DFT results

crystal & symmetry & system & method & computed band gap [eV] \\
\hline
InSiO$_{3}$ & P$\bar{3}$1m & -1% [1$\bar{1}$00] uniaxial strain & TASK & 3.4 \\
Sr2Sc2O5 & P4/mmm & -3% uniaxial strain along [100] & DD-RSH-CAM & 4.9 \\
Rb2Se5 & C2/m & - & AM05 & 1.0 \\
AgLiIn$_{2}$Te$_{4}$ & P1 & - & r²SCAN & 0.2 \\
Y$_{2}$Pt$_{4}$In$_{3}$ & P$\bar{3}$m1 & - & HSE & 0.0 \\
NbMoCr$_{2}$N$_{2}$ & P4mm & - & r²SCAN & 0.0 \\
PbMg2Se2Te & Immm & +1.5% uniaxial strain along [001] & HSE & 1.0 \\
Nb$_{2}$Mo$_{5}$ & C2/m & +3% (001) biaxial strain & HISS & 0.0 \\
ordered Be$_{3}$Cd$_{0.5}$Hg$_{0.5}$S$_{4}$ & F$\bar{4}$3m & - & r2SCAN-L & 2.8 \\
ZrMoSn$_{2}$S$_{8}$ & C2/m & +2.4% [100] uniaxial strain & r²SCAN & 0.0 \\
MnOsSi$_{2}$ & P2$_{1}$ & - & r²SCAN & 0.0 \\
LaAuSi & P6$_{3}$mc & - & r²SCAN & 0.0 \\